DFT results

| Crystal | Space group | Case | Functional | Remark | Result |
|---|---|---|---|---|---|
| rhombohedral RhFe3Si4 | #146 | - | DFT-r2SCAN | doubtful; without LO-TO splitting | highest-frequency Γ mode without LO–TO splitting 444 cm^-1 |
| trigonal Sn6AgNi | #143 | - | DFT-r2SCAN | - | ΔEf 0.11 eV atom⁻¹ |
| rhombohedral Sn2Co3Ti2 | #160 | - | PET-OMat-S (machine-learned potential) | - | ΔEf -0.40 eV atom⁻¹ |
| tetragonal RbCoF3 (rubidium cobalt trifluoride) | #123 | using the KCoF3 cell parameters | DFT-PBEsol | doubtful: it relaxed to a cell whose proportions differ from the given one's by over 8% | magnetic moment per atom 0.00 μB/atom |
| tetragonal Ga3Mn2 | #83 | non-spin-polarized | DFT-PBEsol | - | electronic density of states near the Fermi level (within about 0.4 eV) 1.141 states/eV per atom; E − EFM (FM-initialized reference) 323.0 meV per Mn atom |
| tetragonal NiCo3Fe3 | #107 | - | DFT-PBEsol | - | elastic stiffness constant C13 171.0 GPa; elastic stiffness constant C33 300.1 GPa; elastic stiffness constant C44 116.7 GPa; maximum local spin moment 2.479 μB; Voigt-Reuss-Hill Poisson ratio ν_VRH 0.338; polycrystalline P-wave velocity 6.007 km s⁻¹ |
| monoclinic TaZr2C2 | #15 | - | DFT-r2SCAN | - | electronic density of states near the Fermi level (within about 0.2 eV) 0.354 states/eV per atom; polycrystalline shear modulus in the Voigt-Reuss-Hill approximation 130.6 GPa; Young's modulus (Voigt–Reuss–Hill average) 318.6 GPa; Voigt-Reuss-Hill Poisson ratio ν_VRH 0.220; polycrystalline P-wave velocity 6.468 km s⁻¹; transverse sound velocity vt of the polycrystalline aggregate 3.873 km s⁻¹ |
| baddeleyite-type scandium oxide fluoride | - | biaxial ε∥ = +2%, (001) plane | GLLB-SC | - | computed E_gap 7.48 eV |
| orthorhombic PbSi5 | #42 | -1% uniaxial deformation along [100] | AM05 | - | electronic density of states near the Fermi level (within about 0.4 eV) 0.134 states/eV per atom |
| ScNbMnFe | P4/nmm | - | TM | - | magnetic moment per atom 0.00 μB/atom |
| tetragonal Nb2CaSrO6 | #123 | - | MACE-MPA-0 (machine-learned potential) | - | volume per atom 13.4 Å³/atom |
| zincblende gallium(III) antimonide | - | biaxial ε∥ = -0.8%, (001) plane | DFT-r2SCAN | - | minimum optical phonon frequency ω_min at the Γ point (imaginary modes negative) 226.1 cm^-1 |